Computed values

HISS gives Tc on Al's site in wurtzite AlN (P63mc) (net spin 5 μB at charge -1 and 4 μB at charge -2) (remark: this method missed its lab check) a (2-/-) thermodynamic transition level above the valence band edge of 5.80 eV and a (2-/-) thermodynamic transition level below the conduction band edge of 0.82 eV.
DD-RSH-CAM predicts that Ca$_{\mathrm{Y}}$ in YAG (Y$_3$Al$_5$O$_{12}$) (remark: a lower state may be missing; the carriers may be the host's own; a charge may not be stable; the host's gap may be too wide; this method missed its lab check) has a (+/3+) thermodynamic transition level above the valence band edge of 1.13 eV and a (+/3+) thermodynamic transition level below the conduction band edge of 6.94 eV.
r²SCAN+rVV10 + SOC gives an adjacent in-plane (N_Te)2 pair in free-standing monolayer 2H-MoTe$_2$ (remark: such values missed their lab check) a (2-/-) thermodynamic transition level above the valence band edge of 1.31 eV, a (2-/-) thermodynamic transition level below the conduction band edge of -0.28 eV and a (-1/-2) transition level referenced to vacuum of -3.63 eV.
DD-RSH-CAM gives Re$_{\mathrm{Zr}}$ in zircon (ZrSiO$_4$) (remark: spin-orbit coupling matters here, and is left out; less sure for a partly filled d or f shell; a charge may not be stable; the carriers may be the host's own) a (3-/2-) thermodynamic transition level above the valence band edge of 7.24 eV and a (3-/2-) thermodynamic transition level below the conduction band edge of 0.76 eV.
r²SCAN with HSE06 band edges predicts that Ce$_{\mathrm{In}}$ in cubic InAl$_3$P$_4$ (P$\bar{4}$3m) (chemically ordered alloy) (remark: less sure for a partly filled d or f shell; the host's gap may be too narrow; not checked against measurements) has a (0/+) thermodynamic transition level above the valence band edge of 0.60 eV and a (0/+) thermodynamic transition level below the conduction band edge of 1.80 eV.
rev-vdW-DF2 predicts that Os on Pd's site in free-standing monolayer PdSe2 (pentagonal) (remark: such values missed their lab check) has a (0/+) thermodynamic transition level above the valence band edge of -0.26 eV, a (0/+) thermodynamic transition level below the conduction band edge of 1.65 eV, a (+1/0) transition level referenced to vacuum of -5.86 eV, a (-/0) thermodynamic transition level above the valence band edge of 1.03 eV, a (-/0) thermodynamic transition level below the conduction band edge of 0.36 eV and a (0/-1) transition level referenced to vacuum of -4.57 eV.
DD-r²SCAN predicts that Ga on Si's site next to vanadium (V, which isn't a vacancy) on Si's site in 4H-SiC (P63mc) (in its lowest form at each charge) (remark: not checked against measurements) has a (-/0) thermodynamic transition level above the valence band edge of 1.71 eV, a shift per unit pressure of the (0/-1) defect level measured from the valence band edge, E$_T$ − E$_V$ of 14 meV/GPa and a d[E$_C$ − ε(0/-1)]/dP of -11 meV/GPa.
HSE06 predicts that Ir on Mo's site in 3R-MoS2 (R3m) (remark: spin-orbit coupling matters here, and is left out; less sure for a partly filled d or f shell) has a (0/+) thermodynamic transition level above the valence band edge of 0.40 eV, a (0/+) thermodynamic transition level below the conduction band edge of 0.89 eV, a (-/0) thermodynamic transition level above the valence band edge of 0.81 eV and a (-/0) thermodynamic transition level below the conduction band edge of 0.48 eV.
DD-RSH-CAM gives Pt$_{\mathrm{Ba}}$ in rhombohedral BaTiO$_3$ (remark: spin-orbit coupling matters here, and is left out; less sure for a partly filled d or f shell) a (+/2+) thermodynamic transition level above the valence band edge of 1.82 eV, a (+/2+) thermodynamic transition level below the conduction band edge of 3.37 eV, a (0/+) thermodynamic transition level above the valence band edge of 2.18 eV and a (0/+) thermodynamic transition level below the conduction band edge of 3.01 eV.
DD-r²SCAN gives V$_{\mathrm{C}}$–V$_{\mathrm{C}}$ in cubic C (Fd$\bar{3}$m) (overall spin moment 2 μB when the defect charge is 0, 1 μB when it is -1) (remark: the spin is unsure; may be a broken-symmetry spin state) a (-/0) thermodynamic transition level above the valence band edge of 2.46 eV and a (-/0) thermodynamic transition level below the conduction band edge of 3.12 eV.
DD-r²SCAN gives Nb$_{\mathrm{Zr}}$–Ge$_{\mathrm{Zr}}$ in monoclinic ZrO$_2$ (lowest-energy configuration for each charge state) (remark: its two charges lie on unlike sites or axes; not checked against measurements) a (-/+) thermodynamic transition level above the valence band edge of 4.17 eV, a shift per unit pressure of the (+1/-1) defect level measured from the valence band edge, E$_T$ − E$_V$ of 45 meV/GPa and a d[E$_C$ − ε(+1/-1)]/dP of -43 meV/GPa.
G0W0 from r²SCAN + r²SCAN relaxation energies gives Pt$_{\mathrm{Al}}$ in tetragonal InAlP$_2$ (P$\bar{4}$m2) (remark: spin-orbit coupling matters here, and is left out; less sure for a partly filled d or f shell; not converged with the cell's size; not checked against measurements) a (0/+) thermodynamic transition level above the valence band edge of 0.52 eV and a (2-/-) thermodynamic transition level above the valence band edge of 1.88 eV.
r²SCAN predicts that O$_{\mathrm{i}}$–Hf$_{\mathrm{Si}}$ in β-Si$_3$N$_4$ (overall spin moment 0 μB when the defect charge is 0, 1 μB when it is -1) (remark: one charge is never the lowest (negative U); this method missed its lab check) has a (-/0) thermodynamic transition level above the valence band edge of 1.79 eV and a (-/0) thermodynamic transition level below the conduction band edge of 3.19 eV.
HSE06 predicts that interstitial O in zinc-blende CdTe (F-43m) (remark: a lower state may be missing; spin-orbit coupling matters here, and is left out; a charge may not be stable; this method missed its lab check) has a (2-/0) thermodynamic transition level above the valence band edge of 1.33 eV and a (2-/0) thermodynamic transition level below the conduction band edge of 0.25 eV.
HSE06 predicts that Si$_{\mathrm{i}}$ in triclinic Ge$_4$Se$_3$S (P$\bar{1}$) (chemically ordered alloy) (remark: a charge may not be stable; a lower state may be missing; this method missed its lab check) has a (2+/4+) thermodynamic transition level above the valence band edge of 0.11 eV and a (2+/4+) thermodynamic transition level below the conduction band edge of 1.35 eV.
DD-RSH-CAM predicts that Si$_{\mathrm{i}}$ in monoclinic Al$_7$BN$_8$ (Cm) (chemically ordered alloy) (remark: a lower state may be missing; not converged with the cell's size; this method missed its lab check) has a (2-/-) thermodynamic transition level above the valence band edge of 5.07 eV and a (2-/-) thermodynamic transition level below the conduction band edge of 0.83 eV.
HISS predicts that Te$_{\mathrm{Si}}$–Pt$_{\mathrm{Si}}$ in diamond cubic Si (overall spin moment 1 μB when the defect charge is +1, 0 μB when it is 0) (remark: the spin is unsure; this method missed its lab check) has a (0/+) thermodynamic transition level above the valence band edge of 0.79 eV and a (0/+) thermodynamic transition level below the conduction band edge of 0.63 eV.
PBEsol on r²SCAN geometries gives an excess Ni atom in non-crystalline MgSiO$_3$ (cell average, taking the minimum-energy configuration from each cell) (remark: not checked against measurements; a learned potential made the glass) a (+/2+) thermodynamic transition level above the valence band edge of 1.06 eV, a (0/+) thermodynamic transition level above the valence band edge of 2.53 eV and a (-/0) thermodynamic transition level above the valence band edge of 3.19 eV.
r²SCAN gives Cu$_{\mathrm{i}}$–Ga$_{\mathrm{Si}}$ in alpha-quartz SiO$_2$ (P3$_2$21) (lowest-energy configuration for each charge state) (remark: not checked against measurements) a (0/+) thermodynamic transition level above the valence band edge of 1.95 eV, a shift per unit pressure of the (+1/0) defect level measured from the valence band edge, E$_T$ − E$_V$ of 35 meV/GPa and a d[E$_C$ − ε(+1/0)]/dP of 58 meV/GPa.
HSE06 predicts that Nb$_{\mathrm{Sc}}$ in monoclinic ScAl$_7$N$_8$ (Cm) (chemically ordered alloy) (remark: less sure for a partly filled d or f shell; the host's gap may be too narrow) has a (+/2+) thermodynamic transition level above the valence band edge of 3.04 eV, a (+/2+) thermodynamic transition level below the conduction band edge of 2.30 eV, a (0/+) thermodynamic transition level above the valence band edge of 3.79 eV, a (0/+) thermodynamic transition level below the conduction band edge of 1.55 eV, a (-/0) thermodynamic transition level above the valence band edge of 5.14 eV and a (-/0) thermodynamic transition level below the conduction band edge of 0.21 eV.
HSE06 predicts that Sc$_{\mathrm{Ce}}$ in ceria (CeO$_2$) (overall spin moment 2 μB when the defect charge is +1, 1 μB when it is 0) (remark: the same atoms are lower as another defect; the host itself traps this carrier about as well) has a (0/+) thermodynamic transition level above the valence band edge of 0.79 eV and a (0/+) thermodynamic transition level below the conduction band edge of 2.84 eV.
DD-PBE0 on r²SCAN geometries gives an excess Ir atom in non-crystalline GeSe$_2$ (cell average, taking the minimum-energy configuration from each cell) (remark: not checked against measurements; a learned potential made the glass; the guest binds to a flaw of the glass in some cells; inside a band) a (+/2+) thermodynamic transition level above the valence band edge of -0.12 eV.
DD-r²SCAN gives In$_{\mathrm{Hf}}$ in orthorhombic HfO$_2$ (Pca2$_1$) (overall spin moment 1 μB when the defect charge is 0, 0 μB when it is -1) (remark: the same atoms are lower as another defect; the host itself traps this carrier about as well) a (-/0) thermodynamic transition level above the valence band edge of 1.04 eV and a (-/0) thermodynamic transition level below the conduction band edge of 5.83 eV.
DD-RSH-CAM + a hydrogenic model with r²SCAN's band mass gives Cu$_{\mathrm{i}}$ in cubic MgZn$_7$Se$_8$ (F$\bar{4}$3m) (chemically ordered alloy) (remark: a lower state may be missing; less sure for a partly filled d or f shell; this method missed its lab check) a (0/+) thermodynamic transition level above the valence band edge of 3.18 eV and a (0/+) thermodynamic transition level below the conduction band edge of 0.02 eV.
G0W0 from r²SCAN + r²SCAN relaxation energies gives Cd on Ta's site in Ta3N5 (Cmcm) (on the 8f site with 6 N neighbours at a mean 2.09 Å) (remark: not converged with the cell's size; not checked against measurements) a (0/3+) thermodynamic transition level above the valence band edge of 0.85 eV.
HSE06 gives Fe$_{\mathrm{i}}$ in MgAl$_2$O$_4$ spinel (remark: a lower state may be missing; less sure for a partly filled d or f shell; the host's gap may be too narrow; this method missed its lab check) a (-/0) thermodynamic transition level above the valence band edge of 6.84 eV and a (-/0) thermodynamic transition level below the conduction band edge of 0.34 eV.
G0W0 from r²SCAN + r²SCAN relaxation energies predicts that a vanadium-for-aluminum substitution in rhombohedral LaAlO$_3$ (remark: less sure for a partly filled d or f shell; r2SCAN misplaces the host's 4f levels; the host's gap may be too narrow; not converged with the cell's size; not checked against measurements) has a (+/2+) thermodynamic transition level above the valence band edge of 2.10 eV.
G0W0 from r²SCAN + r²SCAN+rVV10 relaxation energies predicts that Pt$_{\mathrm{i}}$ in rhombohedral Bi$_2$Se$_3$ (R$\bar{3}$m) (remark: a lower state may be missing; spin-orbit coupling matters here, and is left out; less sure for a partly filled d or f shell; not converged with the cell's size; not checked against measurements) has a (0/2+) thermodynamic transition level above the valence band edge of 0.30 eV.
DD-PBE0 on r²SCAN geometries predicts that an excess Ge atom in non-crystalline AlN (cell average, taking the minimum-energy configuration from each cell) (remark: not checked against measurements; a learned potential made the glass) has a (0/2+) thermodynamic transition level above the valence band edge of 2.21 eV.
r²SCAN with HSE06 band edges + a polaron self-interaction correction gives Ag$_{\mathrm{Zn}}$ in cubic Zn$_4$SeS$_3$ (P$\bar{4}$3m) (chemically ordered alloy) (remark: less sure for a partly filled d or f shell; the host's gap may be too narrow; this method missed its lab check) a (-/0) thermodynamic transition level above the valence band edge of 0.93 eV and a (-/0) thermodynamic transition level below the conduction band edge of 2.11 eV.
DD-RSH-CAM predicts that As$_{\mathrm{Zn}}$ in tetragonal MgZnSe$_2$ (P$\bar{4}$m2) (chemically ordered alloy) has a (+/2+) thermodynamic transition level above the valence band edge of 0.78 eV, a (+/2+) thermodynamic transition level below the conduction band edge of 2.97 eV, a (0/+) thermodynamic transition level above the valence band edge of 2.30 eV, a (0/+) thermodynamic transition level below the conduction band edge of 1.45 eV, a (-/0) thermodynamic transition level above the valence band edge of 2.80 eV and a (-/0) thermodynamic transition level below the conduction band edge of 0.95 eV.
HSE06 gives oxygen interstitial defect in a-Ga-Zn-O, Ga/Zn = 1/2 (where the defect of charge 0 is a peroxide species, first O coordinated to Ga at 1.89 Å and Zn at 1.98 Å, second to Zn at 1.96 and 1.98 Å) (remark: a learned potential made the glass; not checked against measurements, and a related check on crystals missed; one site in one model; includes a lasting rearrangement of the glass) a (2-/0) thermodynamic transition level above the valence band edge of 1.40 eV.